Computed values

Compound	Symmetry	System	Method	Remark	Result	experimental value
KSr2BiF8	#139	-	r²SCAN, quasi-harmonic to first order	-	mean linear thermal expansion at 300 K by r2SCAN 20.6 10⁻⁶/K; mean Grüneisen parameter at 300 K by r2SCAN 1.77; thermal pressure coefficient at 300 K by r2SCAN 4.09 MPa/K	-
Hf2Mn3Ni	R-3m	(10-14) surface	r²SCAN	-	surface energy 2.24 J/m²	-
UNi4In	#216	-	r²SCAN	the magnetic order is undecided	magnetisation 0.00 T; size of the spin polarisation at Fermi level 0.00 %; lead of parallel spins over the best other order -1 meV per magnetic atom	-
MnFe4	#69	-	r²SCAN	-	shear modulus 47 GPa; Young's modulus 123 GPa	-
Ni6PtSb	#225	-	GGA-PBEsol	-	bulk modulus 219 GPa	-
Mg2TaN3	#71	-	a learned potential, on a structure that the potential relaxed and DFT didn't	-	volume by a learned potential, on a structure that it relaxed and DFT didn't 10.21 Å³ per atom; formation energy by a learned potential, on a structure that it relaxed and DFT didn't -1.211 eV per atom; energy above rivals by a learned potential, on a structure that it relaxed and DFT didn't 24 meV per atom	-
Hg4Te2SeS	#121	-	r²SCAN+rVV10	-	net magnetic moment 0.00 μB per atom	-
(051) Cr3Ir7 surface	#38	-	r²SCAN	-	surface energy 2.72 J/m²	-
(211) Zr3Si2 surface	#127	-	r²SCAN	-	surface energy 1.98 J/m²	-
Tl4GeI6	P4/mnc	-	r²SCAN+rVV10	-	formation energy -0.62 eV per atom	-
Ge2TeSe	#6	-	r²SCANh	-	formation energy -0.07 eV per atom	-
orthorhombic NdFeO3	-	-	r²SCAN+U+rVV10	4f moments left out	largest atomic moment 3.92 μB; magnetisation 0.00 T; lead of parallel spins over the best other order -234 meV per magnetic atom	ordered moment 4.57 μB (for Fe, 43 K), saturation magnetisation 0.006195 T (weak ferromagnetism of canted antiferromagnet)
(111) V3Cr3C surface	#227	nonmagnetic calculation	r²SCAN	-	surface energy 2.97 J/m²	-
(010) HoAu3(NO2)4(NO3)16 surface	#2	-	r²SCAN+rVV10	may be polar	surface energy 0.32 J/m²	-
(001) Nb4AlC2 surface	#63	-	GGA-PBEsol	-	surface energy 2.47 J/m²	-
AgHg2InS4	I-42m	-	r²SCAN	-	net magnetic moment 0.00 μB per atom	-
(101) Tl2ErCl5 surface	#62	-	r²SCAN+rVV10	-	surface energy 0.27 J/m²	-
ScZr4N4	C2/m	neutral N vacancy, N-rich	r²SCAN	-	formation energy 4.07 eV	-
BaY2NiO5	#71	-	r²SCAN+U	-	largest atomic moment 1.61 μB; magnetisation 0.00 T; lead of parallel spins over the best other order -57 meV per magnetic atom	-
AgCrHfS4	#74	-	r²SCAN	-	density 5.43 g/cm³; energy above competing phases 3 meV/atom; cohesive energy 4.70 eV/atom	-
(010) Gd4Mo4O11 surface	#55	-	r²SCAN+U	-	adsorption energy of H on an anion -0.20 eV	-
Ga24Ge5O46(CO2)	#10	-	r²SCANh	-	formation energy -1.96 eV per atom	-
(01-12) CuTaF6 surface	#148	-	r²SCAN+rVV10	-	ionization potential 5.14 eV	-
Pb3(BO3)2	#12	-	r²SCAN+rVV10	-	density 7.55 g/cm³; energy above competing phases 27 meV/atom; cohesive energy 5.46 eV/atom	-